Calculated properties

PBEsol on HSE06 geometries predicts that the vacancy-H pair (V_O–H_i) in zircon (ZrSiO4) (charge 0, spin 1/2, about Cs symmetry, nucleus: Zr with 7 O at 2.14 to 2.29 Å, with the most spin) (remark: hardly checked against measurements for such a metal; this charge is never the stable one; much of the isotropic part may be the PAW potential's error; the isotropic part is numerically unsure by about 3 MHz; the orbital term is left out, and may be large; the isotropic part lacks core polarization) has an isotropic component of the ⁹¹Zr hyperfine tensor of 28.3 MHz.
r2SCAN gives Be_Si at the extrinsic Frank partial in elemental silicon (Si) in Fd-3m (Burgers vector 1/3⟨111⟩, line along ⟨110⟩, fault plane (111), core structure: 5/7 ring, with every atom fourfold, one defect per 15.4 Å of line) a shortest bond length of Be at the dislocation core in the 0 charge state of 2.28 Å, a Loewdin partial charge of the beryllium atom at the dislocation core, for overall defect charge 0 of 1.29 e, a distance r from the core center, most stable site, charge state 0 of 2.3 Å and a Voronoi excess volume, before segregation, of its most favourable core site at charge 0 of 5.0 %.
B3LYP-D4/C-PCM gives the first transition state (TS1) for breaking the Si-N bond of the Si3N4 model cluster SiF3-N(SiH3)2 with H3PO4 in water (1 further explicit water, etchant at 1 mol/L, associative path; at this point: Si-O forms) a Si–N(leaving group) distance of 1.688 Å, a magnitude of the imaginary frequency ν‡ of 101 1/cm, an incipient Si–O bond length of 2.385 Å and an angle θ between the incipient bond and the bond to the leaving group (LG) of 83 °.
ωB97M-V/SMD//B3LYP-D4 predicts that the aqueous Ge(OH)3-OSiH3 + HF reaction (Ge–O cleavage, SiGe oxide cluster model) (2 extra explicit H2O, [etchant] = 1 M, associative pathway) (remark: this method missed its lab check) has a relative electronic energy of the product complex (separated reactants set to zero) of -43.1 kJ/mol.
r2SCAN gives an O atom (bonded to 3 In and 1 Zn; 3.51 Å from the defect) at an O vacancy (charge +2; the missing O was bonded to 2 In and 1 Zn; nearest metals Zn at 2.2 Å, In at 2.6 Å, In at 2.6 Å, Zn at 2.9 Å and In at 3.1 Å) in non-crystalline In–Ga–Zn oxide with [In]:[Ga]:[Zn] = 3:1:2 (remark: such values missed their lab check; a learned potential made the glass) a ¹⁷O quadrupolar coupling constant C_Q of -1.72 MHz and an EFG asymmetry parameter η of 0.36.
rev-vdW-DF2 gives Pd in place of one Al atom 4.1 Å below the Al/Co-terminated CoAl(110) surface (remark: this method missed its lab check on pure metals) an E_sub (Pd replacing Al, solid Pd and Al as references) of 2.09 eV.
TASK gives Sn on In's site near the interface of amorphous HfO2 on amorphous In3GaZn2O8 (0.9 Å into the amorphous In3GaZn2O8 from interface 2, at a site bonded to 6 O) (remark: one site in one model; shallow levels aren't counted) a stable charge state across the a-In3GaZn2O8 band gap of 1 e.
r2SCAN predicts that a Zn atom (bonded to 3 O; to 4 O without the defect; 3.69 Å from the defect) at an O vacancy holding one H (charge -1; as H on metal; the missing O was bonded to 4 Zn; nearest metals Zn at 1.7 Å, Zn at 1.8 Å, Zn at 2.3 Å, Zn at 3.2 Å and Zn at 3.4 Å) in amorphous oxide of In and Zn in the atomic ratio 1:2 (remark: not checked against measurements; a learned potential made the glass; it may ionize in a larger cell; metals trap two of the electrons, and in HSE06 such forms are almost never as stable as charge +1; includes a lasting rearrangement of the glass; without the cell's charged background, about 0.2 eV higher per unit of positive charge; with the core hole its sign may differ) has an initial-state Zn 1s core-level binding energy shift relative to the Zn average in the defect-free film of 0.54 eV and an initial-state chemical shift of the Zn 1s XPS binding energy from the same atom's defect-free value of 0.31 eV.
optB86b-vdW on r2SCAN geometries gives Ir diffusion via vacancies in tungsten hemicarbide (W2C) in P-31m (substitutional on the W site, paired with V_W) (remark: not checked against measurements; activation energies built on it missed their lab check) an E_m along [001] of 2.84 eV, an upper limit on the migration energy for diffusion in all three dimensions of 3.02 eV and a highest transition-state energy among the impurity hops, referenced to the ground-state impurity–vacancy complex of 2.08 eV.
PBEsol on HSE06 geometries gives interstitial Ru (Ru_i) in 4H-carborundum in P63mc (4H polytype, charge -1, spin 1/2, about C1 symmetry, nucleus: Si with 4 C at 1.76 to 1.90 Å, 3.81 Å from the atom with the most spin) (remark: the isotropic part lacks core polarization) a Fermi-contact hyperfine coupling a for silicon-29 of -32.4 MHz and an anisotropic part b of the silicon-29 hyperfine interaction (where A∥ = a + 2b) of -2.05 MHz.
harmonic transition-state theory on RPBE//rev-vdW-DF2 predicts that HCN* → CN* + H* on Si-terminated Mo3Si(110) with 17.7 Si/nm² preadsorbed (1.35 nm² surface supercell) (remark: the surface itself rearranges; the layer rearranges into a lower form than its reference; the search may have missed a lower arrangement of the layer; the saddle is mainly another motion than the bond's breaking) has a base-10 logarithm of the per-site reverse rate constant in s⁻¹ at 300 °C and unit coverages of 9.9.
RPBE ΔSCF on r2SCAN+rVV10 geometries gives a surface Ti atom (bonded to 8 Si, and to O and C of the adsorbate; level with the adsorbate-free surface's top heavy atom) beside reacted W(CO)6 (split into C6O5W (on Si and Ti) and O (on Si and Ti)) on bare, unpassivated (001) surface of the C54 polymorph of TiSi2 (adsorbate coverage of 0.64 per nm²) (remark: its lab check passed, but had no case like this; the thin slab distorts; the surface is metastable, as it has a lower form; its calibration, in a metal, may not carry over; other products may be lower) a Ti 2p3/2 binding energy (referenced to the Fermi level, calibrated to one measured line) of 454.03 eV.
r2SCAN ΔSCF predicts that the B-Si pair (B_N–Si_B) in hexagonal boron nitride (at the measured lattice, charge +1, atom: B with 2 B at 1.57 Å and 1 Si at 1.85 Å, part of the defect) (remark: such values missed their lab check, which had only other elements; less sure, as charge may have moved towards the hole) has a B 1s core-level binding energy shift from the defect-free crystal of -2.54 eV and a screening contribution to the B 1s binding-energy shift with respect to the pristine crystal of -0.91 eV.
HSE06 gives Bi on Ge's site next to a vacancy of Ge in diamond-cubic Ge in Fd-3m (in its lowest form at each charge) a change in defect formation energy at -1.5% volumetric strain under hydrostatic deformation, charge state 0 of -35 meV, a change in defect formation energy at +1.5% volumetric strain under hydrostatic deformation, charge state 0 of 16 meV, a change in defect formation energy at -2% biaxial strain in the (001) plane, most favorable orientation, charge state 0 of -333 meV, a change in defect formation energy at +2% biaxial strain in the (001) plane, most favorable orientation, charge state 0 of -90 meV and a change in defect formation energy at +1% strain under uniaxial stress along [110] for charge state 0, most favorable orientation of -19 meV.
r2SCAN+rVV10 with HSE06 band edges gives a Bi atom occupying a Pb lattice site (Bi_Pb) in rock-salt lead monoselenide in Fm-3m (atoms exchanged with reservoirs of the pure elements) (remark: not checked against measurements) a formation energy with the Fermi level at midgap of 0.59 eV and a lowest-formation-energy charge state at midgap of 1 e.
rev-vdW-DF2//r2SCAN+rVV10 gives the reaction HI(g) → I(surface) + 1/2 H2(g) on W(110) slab, initially bare, with I surface coverage of 7.1 atoms per square nanometre (surface unit cell of 0.85 nm²) (remark: r2SCAN+rVV10 missed its lab check) a coverage-averaged reaction energy, 0 → this coverage of -2.10 eV.
r2SCAN+rVV10//rev-vdW-DF2 gives the reaction Al(iPr-amd)(C2H5)2* → Al(iPr-amd)(C2H5)* + C2H5* on Al-terminated NiAl(100) (iPr-amd: N,N'-diisopropylacetamidinate) (remark: the same calculation in rev-vdW-DF2 missed its lab check; a bond is so stretched that an adsorbate may be little more than its pieces) an intrinsic activation energy of the surface step, from the adsorbed reactant of 0.35 eV.
PBEsol ΔSCF on r2SCAN+rVV10 geometries gives an O atom (in C4H10GaO3; bonded to C and O) of the adsorbed product of the step O-GaEt2* + O3 → O-GaEt(CH2CH2-OOOH)* (earlier: GaEt3 binds at O-H and loses Et as C2H6) on (101) face of alpha-cristobalite SiO2 carrying 4.9 hydroxyls per square nanometre as single silanols (adsorbate coverage of 0.61 per nm²) (remark: not checked against measurements; the product may have lower forms; less sure, as electrons probably drifted into a level that the hole pulls down) an O 1s binding energy shift relative to O bonded to O in gas-phase O3 of -2.99 eV.
r2SCAN ΔSCF gives an In atom (with a share of the trapped electrons; neighbours O at 2.11, 2.13, 2.14 and 2.39 Å; nearest metal Ga at 3.00 Å; 1.9 Å from the defect) at an O vacancy (charge 0; the missing O was bonded to 2 In and 2 Ga; nearest metals In at 1.9 Å, Ga at 2.1 Å, Ga at 2.2 Å, In at 2.4 Å and Zn at 2.9 Å) in non-crystalline In–Ga–Zn oxide with [In]:[Ga]:[Zn] = 2:1:2 (remark: not checked against measurements; a learned potential made the glass; it may ionize in a larger cell) an In 3d core-level binding energy shift relative to the In average in the defect-free film of -0.90 eV.
G0W0@ωB97X-D3(BJ)//ωB97X-D3(BJ) gives gaseous Zn(OAc) (name: (acetato)zinc) (remark: not checked against measurements) a BE of occupied level 13 (levels counted from the highest, degeneracies grouped) of 17.5 eV, a BE of occupied level 14 (levels counted from the highest, degeneracies grouped) of 17.6 eV, a BE of occupied level 15 (levels counted from the highest, degeneracies grouped) of 18.4 eV, a BE of occupied level 16 (levels counted from the highest, degeneracies grouped) of 24.2 eV, a BE of occupied level 17 (levels counted from the highest, degeneracies grouped) of 30.1 eV and a BE of occupied level 18 (levels counted from the highest, degeneracies grouped) of 33.1 eV.
RPBE ΔSCF on r2SCAN+rVV10 geometries predicts that a Cl atom (in Cl3Mo; bonded to Mo, and to Ir of the surface; one of 2 alike) of the adsorbed product of the step MoCl4* → MoCl3* + Cl* (earlier: MoCl5 dissociates at its bond to Cl) on bare Ir(111) (coverage 0.98 per nm²) (remark: its lab check passed, but had no case like this; the product may have lower forms) has a Cl 2p3/2 binding energy (referenced to the Fermi level, calibrated to one measured line) of 198.46 eV.
RPBE//r2SCAN+rVV10 gives the removal of one surface atom as Rh(g) on initially bare Rh(100), after adsorbing 10.5 S per nm² (1.15 nm² cell) (remark: not checked against measurements; a rebuilt layer, which a real surface needn't reach; an upper bound; r2SCAN+rVV10's magnetism here may be an artefact) a ΔE_removal at the most favorable site found, with any ligands drawn from the surface of 5.47 eV.
r2SCAN on HSE06 geometries predicts that a Fe atom occupying a Hf lattice site (Fe_Hf) in hafnon (hafnium(IV) silicate) (charge -1, spin 5/2, about D2d symmetry, nucleus: O with 1 Si at 1.61 Å, 1 Hf at 2.06 Å and 1 Fe at 2.32 Å, 2.32 Å from the atom with the most spin, mean of 4 alike) (remark: in a test radical the isotropic part was over 25% off the all-electron value) has an a_iso(¹⁷O) of -7.37 MHz and an A_dip(¹⁷O) (A∥ = A_iso + 2A_dip) of -2.95 MHz.
rev-vdW-DF2 predicts that SiH2CH3 adsorbed on Si-terminated MnP-type RhSi(011) (axes b < a < c) precovered with 4.4 CH2CHCH2 per nm² (1.58 nm² surface supercell) has a shortest Si–Rh bond length between adsorbate and surface of 2.35 Å, a shortest H–Rh bond length between adsorbate and surface of 1.71 Å, a d_C–H of the adsorbed species of 1.10 Å, a d_C–Si of the adsorbed species of 1.89 Å and a longest Si-H bond length in the adsorbate of 1.76 Å.